Computed values

1. orthorhombic W3VSi4 (space group Pmmm): MN15-L density of states within about 0.2 eV of the Fermi energy 0.573 states/eV per atom
2. rhombohedral Ba2CdTeO6 (space group R-3), +3.6% biaxial strain parallel to (0001): GGA-PBEsol lowest zone-center optical phonon frequency (negative if imaginary) 92.25 cm-1, one-third of the trace of the high-frequency dielectric tensor 4.903, static refractive index n(0) averaged over directions 2.214
3. trigonal W3TaSi2C6 (space group P3m1): GGA-PBEsol lowest zone-center optical phonon frequency (negative if imaginary) 27.68 cm-1
4. hexagonal Ti3Ir2NiGa3 (space group P-62m): WC density of states within about 0.2 eV of the Fermi energy 0.345 states/eV per atom